Computed values

At the r²SCAN level, tetragonal Y2Pd3ZnSi4 (P-4m2, #115) shows an ε2^inter(3 eV) of 12 and an ε2^inter(5 eV) of 7.8.
According to r²SCAN, cubic Ba2ScSnO6 (Fm-3m, #225) has an ε2^inter(3 eV) of 0.02 and an ε2^inter(5 eV) of 0.00.
At the r²SCAN level, orthorhombic Sr2Ag3Zn (Fmmm, #69) shows an ε2^inter(3 eV) of 4.4 and an ε2^inter(5 eV) of 3.2.
At the r²SCAN level, orthorhombic Y3Ni4Si4 (Immm, #71) shows an ε2^inter(3 eV) of 14 and an ε2^inter(5 eV) of 9.5.
At the r²SCAN level, tetragonal Y2Ni4GeP3 (P4mm, #99) shows an ε2^inter(3 eV) of 11 and an ε2^inter(5 eV) of 8.4.
According to r²SCAN, orthorhombic CaAg3Ga2 (Cmmm, #65) has an ε2^inter(0.5 eV) of 57, an ε2^inter(0.75 eV) of 41, an ε2^inter(1 eV) of 32, an ε2^inter(1.25 eV) of 21, an ε2^inter(1.5 eV) of 15 and an ε2^inter(2 eV) of 13.
According to r²SCAN, tetragonal ordered RuGe0.5Si0.5 (P4/mmm, #123) has an ε2^inter(3 eV) of 22 and an ε2^inter(5 eV) of 6.1.
At the r²SCAN level, orthorhombic Pd3Au4In (Immm, #71) shows an ε2^inter(3 eV) of 8.9 and an ε2^inter(5 eV) of 5.6.